Computed values

According to r²SCAN, Ba2NCl [R-3m] (remark: without LO-TO splitting) has a maximum zone-center phonon frequency (no LO-TO splitting) of 364 cm-1.